compound & case & method & Fe–O(carboxy) WBI & Wiberg bond order from Fe to the ligand's alcohol OH & Fe-N(amine) bond order (Wiberg) & smallest WBI between Fe and a coordinated water molecule & largest Fe–water Wiberg bond order \\
\hline
[Fe(C6H12NO4)(H2O)2]²⁺ in aqueous solution & distorted octahedral, sextet, ligand bound by 2 alcohol OH, 1 amine N and 1 carboxyl O, protonated at coordinated alcohol O ×2; ligand, in any protonation state: bicinate & ωB97M-V/SMD//B3LYP-D4 with no outer waters & 0.41 & 0.24 & 0.29 & 0.21 & 0.24 \\